{"compound": "Cr single atom + 2 V_Se2 (adjacent columns) in free-standing 1H-WSe2 monolayer", "method": "rev-vdW-DF2 on r2SCAN+rVV10 geometries", "remark": "the same calculation in r2SCAN+rVV10 missed its lab check", "binding energy (at its deepest site, against the free atom, positive if bound) [eV]": 2.84, "energy relative to the free atom (at the transition state for passing through) [eV]": -2.18, "energy relative to an adatom on the pristine sheet (at its deepest site) [eV]": -1.95, "energy relative to an adatom on the pristine sheet (at the transition state for passing through) [eV]": -1.29}
{"compound": "Ru(0001) with 1 ML of H in fcc sites", "system": "O atom (in C3H2CoNO4; bonded to C; one of 3 alike) of reacted Co(CO)3(NO) (turned into C3HCoNO4 (with H from the slab, on H and Ru)), coverage 0.99 × 10¹⁴ cm⁻²", "method": "PBEsol ΔSCF on r2SCAN+rVV10 geometries", "remark": "not checked against measurements; other products may be lower; a charge-transfer final state, so the main line may lie higher", "core-level O 1s binding-energy shift (relative to O bonded to C in gaseous Co(CO)3(NO), after adding the adsorbate-free surface's work function) [eV]": -1.94}
{"compound": "O vacancy in a-InGaZnO4", "system": "sample #7, 168 atoms", "method": "r2SCAN + transition-state theory", "remark": "a learned potential made the glass; not checked against measurements; corrected for the glass's own relaxation", "log10 of the defect's diffusivity in cm²/s (at 100 °C, Fermi level at the conduction band minimum, with trapping at charge 0)": -18.4, "log10 of the defect's diffusivity in cm²/s (at 200 °C, Fermi level at the conduction band minimum, with trapping at charge 0)": -14.7, "log10 of the defect's diffusivity in cm²/s (at 300 °C, Fermi level at the conduction band minimum, with trapping at charge 0)": -12.2, "log10 of the defect's diffusivity in cm²/s (at 400 °C, Fermi level at the conduction band minimum, with trapping at charge 0)": -10.6}
{"compound": "Ge", "system": "(C_Ge + Al_Ge) complex, at the experimental lattice parameters, charge state -1", "method": "r2SCAN", "remark": "such values missed their lab check; one k-point can split like atoms by about 0.3 eV", "initial-state Ge 2p binding-energy shift from the perfect crystal (mean over 3 atoms 2.6 Å from the defect's centre) [eV]": 0.21, "initial-state Ge 2p binding-energy shift from the perfect crystal (mean over 3 atoms 3.1 Å from the defect's centre) [eV]": -0.63, "initial-state Ge 2p binding-energy shift from the perfect crystal (mean over 5 atoms 4.0 Å from the defect's centre) [eV]": -0.14, "initial-state Ge 2p binding-energy shift from the perfect crystal (mean over 5 atoms 4.3 Å from the defect's centre) [eV]": -0.31, "initial-state Ge 2p binding-energy shift from the perfect crystal (mean over 3 atoms 4.7 Å from the defect's centre) [eV]": -0.13}
{"compound": "fluorinated β-Ga2O3(010) with 11.6 F/nm²", "system": "ligand transfer F* + CCl4 → Cl* + CFCl3, which hands Cl to a top Ga atom (originally bonded to 3 F and 2 O), surface unit cell of 1.37 nm²", "method": "HSE06-D3(BJ)//r2SCAN+rVV10", "remark": "r2SCAN+rVV10 missed its lab check on barriers; the saddle may be that of another motion; the surface is metastable, as it has a lower form", "activation barrier (from the adsorbed state) [eV]": 0.59, "transition-state energy (relative to the separated reactants) [eV]": 0.00, "reverse barrier (from the adsorbed products) [eV]": 0.56}
{"compound": "amorphous In-Ga oxide (In:Ga = 3:1)", "system": "O atom (bonded to 4 In; 3.46 Å from the defect) at interstitial H (charge +1; as a hydroxyl; nearest metals In at 2.6 Å, In at 2.6 Å, Ga at 2.8 Å, In at 2.8 Å and In at 3.2 Å)", "method": "HSE06 on r2SCAN geometries", "remark": "such values missed their lab check; a learned potential made the glass; includes a lasting rearrangement of the glass", "quadrupole coupling C_Q of ¹⁷O [MHz]": 2.01}
{"compound": "gas-phase reaction MoH2Cp2 → MoCp2 + H2", "method": "ωB97M(2)//ωB97M-V", "remark": "the same calculation in ωB97M-V missed its lab check on main-group barriers; a bond opens before this saddle, over an unknown barrier; the products need a change of spin", "activation enthalpy at 298 K (one step) [kJ/mol]": 170.3}
{"compound": "the gas-phase dissociation ReOF4⁻ → ReOF3 + F⁻", "method": "ωB97M-V//ωB97X-D3(BJ)", "remark": "not checked against measurements", "dissociation energy at 0 K [eV]": 4.24}
{"compound": "aqueous [Co(H2PO4)2(H2O)4]", "system": "octahedral, quartet, ligand bound by 2 phosphoryl O, protonated at phosphoryl O ×4; ligand, in any protonation state: phosphate", "method": "B3LYP-D4/C-PCM with no outer waters", "highest harmonic wavenumber [cm-1]": 3829}
{"compound": "a free-standing (-101) film of 10 cation layers cut from monoclinic (P21/c) ZrO2", "system": "bare", "method": "r2SCAN+rVV10", "remark": "the same calculation in HSE06 missed its lab check; the k-mesh can miss a band edge", "ionisation energy (from the bulk band edge, mean of both faces) [eV]": 6.56}
{"compound": "Si", "system": "point defect Be_Si, defects of charge -2 at 1 × 10²⁰ cm⁻³, no scattering by free electrons or holes", "method": "r2SCAN + T-matrix and Boltzmann transport", "remark": "this method missed its lab check on dopants that give free carriers", "lattice thermal conductivity at 300 K (free paths limited by boundaries to 20 nm) [W/(m K)]": 16.3, "lattice thermal conductivity at 300 K (free paths limited by boundaries to 100 nm) [W/(m K)]": 38.1, "lattice thermal conductivity at 300 K (free paths limited by boundaries to 1000 nm) [W/(m K)]": 73.1}
{"compound": "reaction Ti(CH3CH(CH2)CH3)Br3* → Ti(CH3C(CH2)CH3)Br3* + H* on Al-terminated γ-TiAl(110)", "method": "r2SCAN+rVV10//rev-vdW-DF2", "remark": "the same calculation in rev-vdW-DF2 missed its lab check; the slab's lower magnetic state isn't used; further bonds break past the saddle", "activation barrier from the adsorbed reactant [eV]": 0.82}